Simulation summary

lacunar spinel GaNb4Se8(110) slab, slab: large; RPBE; RPBE ΔE_ads(*H) 0.19 eV